{"compound": "HgInGaSe4", "space_group": "Aem2", "system": "at 2 GPa", "method": "HSE06@PBE", "calculated lowest direct band-gap energy E_dir [eV]": 1.145}
{"compound": "trigonal Al2 As1 Ga1 Sb2", "space_group": "P3m1, trigonal", "system": "ε_biax = -2.25% in the (0001) plane, all other strains zero", "method": "GW (G0W0 from PBE)", "calculated lowest direct band-gap energy E_dir [eV]": 0.871}
{"compound": "orthorhombic O6 Sn2 Ti1 Zr1", "space_group": "Amm2, orthorhombic", "method": "HSE", "calculated lowest direct band-gap energy E_dir [eV]": 3.173}
{"compound": "hexagonal Mg2 O3 Zn1", "space_group": "P-6m2, hexagonal", "system": "(0001) plane strained biaxially by +1%", "method": "HSE06@PBE", "calculated lowest direct band-gap energy E_dir [eV]": 4.259}
{"compound": "monoclinic As3 Ga3 In1 P1", "space_group": "Pm, monoclinic", "method": "PBE0@PBE", "calculated lowest direct band-gap energy E_dir [eV]": 1.628}
{"compound": "trigonal Ge1 Si1", "space_group": "P3m1, trigonal", "method": "GGA-PBEsol", "calculated lowest direct band-gap energy E_dir [eV]": 0.243}
{"compound": "Se2 Sn1 Zn1", "system": "2D form", "method": "GGA-PBEsol", "calculated lowest direct band-gap energy E_dir [eV]": 2.014}
{"compound": "orthorhombic Ge1 O4 Sn1", "space_group": "Cmmm, orthorhombic", "system": "ε_biax = +2% in the (001) plane, all other strains zero", "method": "GW (G0W0 from PBE)", "calculated lowest direct band-gap energy E_dir [eV]": 2.092}